DFT results

| Crystal | Case | Functional | Remark | Shortest bond length Ni-Si [Å] | Longest bond length Ni-Si [Å] | Shortest bond length Ni-C (to the adsorbate) [Å] | Longest bond length Ni-C (to the adsorbate) [Å] |
|---|---|---|---|---|---|---|---|
| bare NiSi(010), in the setting Pnma, whose b is the shortest axis | surface Ni atom (bonded to 5 Si, and to 2 C of the adsorbate; 0.2 Å above the adsorbate-free surface's top heavy atom) beside reacted MgCp2 (split into C5H5Mg (on Ni) and C5H5 (on Ni and Si)), coverage 0.89 per nm² | r²SCAN+rVV10 | the thin slab distorts; the surface is metastable, as it has a lower form; other products may be lower | 2.31 | 2.62 | 2.21 | 2.26 |